* Cd4MgS4Se (R3m), +0.8% biaxial strain in the (11-20) plane: DFT-PBEsol E(ε) − E(0) 0.865 meV per atom, average in-plane stress (σxx + σyy)/2 (tensile > 0) 0.698 GPa
* Sb₅AsP₆ (P31m, trigonal): HSE06+D3(BJ) cell volume per atom 23.6 Å^3/atom
* CaMg₂H₆ (P4/mmm, tetragonal): r2SCAN+D3(BJ)-ATM (remark: without LO-TO splitting) highest Γ-point phonon frequency 1804 cm^-1
* zinc(II) selenide (I4/m, tetragonal): DFT-HSE06 (remark: doubtful: it includes the strain energy of another functional's geometry) formation enthalpy -0.75 eV/atom; vs observed: ZnSe (F-43m): formation enthalpy -163 kJ/mol (298 K)